With HSE06, we obtain for the (111) surface plane of Sc$_{6}$In$_{2}$O (No. 225) (10.3 Å slab) (remark: doubtful: it includes the strain energy of another functional's geometry) a surface energy per unit area of 1.2 J/m2.

With HSEsol+SOC, we obtain for the (100) surface plane of Ga$_{2}$STe$_{2}$ (No. 44) (12.3 Å slab) (remark: doubtful: it includes the strain energy of another functional's geometry) a surface energy per unit area of 0.4 J/m2.